Simulation summary

## MnNi$_{7}$ [Fm$\bar{3}$m], gap: HSE06, wavelength: 230, period: 100, width: 30, height: 150
Meep, on r2SCAN results
230 nm extinction ratio as a wire-grid polarizer: 25.2 dB
optical transmission through the wire-grid polarizer (WGP) at 230 nm: 41 %